[DFT-PBEsol] tetragonal Hf2TiTaN (P4/mmm, #123): min. optical phonon freq. at Γ (imag. as negative) = 117.3 cm^-1
[DFT-r2SCAN] hexagonal KLaPo2 (P6_3/mmc, #194): CBM effective mass = 0.60 mₑ
[DFT-PBEsol] KTaO3 (Pm-3m) (remark: without LO-TO splitting): maximum zone-center phonon frequency (no LO-TO splitting) = 533 cm^-1; vs observed: highest zone-centre phonon 838 cm⁻¹ (cubic perovskite, 295 K, infrared reflectance)
[HSEsol] hexagonal Sn2CGe (P6_3mc, #186): min. optical phonon freq. at Γ (imag. as negative) = 39.80 cm^-1
[r²SCAN+rVV10] monoclinic OsTlOCl4 (C2/m, #12), +2% (100) biaxial strain: computed E_g = 0.00 eV
[HISS+SOC] tetragonal Mg2HgZnSe4 (I-42m, #121): CBM effective mass = 0.17 mₑ
[GFN1-xTB (tight binding)] tetragonal ordered Si0.125Ge0.875 (I-42m, #121): min. optical phonon freq. at Γ (imag. as negative) = 66.60 cm^-1
[DFT-HSE06] orthorhombic HfTi2Ga (Pmmm, #47): transverse elastic wave velocity in the polycrystal = 2.358 km s⁻¹, θ_D from elastic constants = 302.2 K